Calculated properties

We ran DFT-PBE on an In₂AgKSe₂(112̄0) slab (P3̄m1) (slab thickness = 8.1 Å) and found that its electron affinity is 3.35 eV.
When an ordered GaP₀.₂As₀.₈(112̄0) slab (R3m) (slab thickness = 8.1 Å) is calculated with DFT-r2SCAN, the electron affinity is 3.92 eV.
When a nanosheet of Mo₂WS₃Se₃ (Cm) (2 monolayers) is calculated with optB88-vdW (remark: doubtful), the electron affinity is 3.67 eV.
When a (001) thin film of ZnMg₂O₃ (approx. thickness: 9 Å, orientation: {110} (parent cubic basis)) is calculated with PBE+rVV10L, the electron affinity is 3.20 eV.
We ran r2SCAN+D3(BJ) on a nanosheet of 2H-WSSe (3 monolayers) (remark: doubtful) and found that its electron affinity is 3.42 eV.
We ran HSE06@PBE on a MgSiN₂(112̄0) slab (P3m1) (slab thickness = 4.7 Å) and found that its electron affinity is 3.28 eV.
We ran DFT (LDA) on a 3C-SiC(110) slab (F4̄3m) (6.2 Å thick hydrogen-passivated film) and found that its electron affinity is 2.93 eV.
We ran DFT-PBE on a Bi₂ZnO₆(001) slab (P4₂/mnm) (slab thickness = 5.0 Å) and found that its electron affinity is 6.24 eV.